First-principles data

We ran r2SCAN meta-GGA on a (011)-oriented surface of Ni3W (Pmmn) (spin-paired calculation) and found that its surface energy σ is 2.84 J m⁻².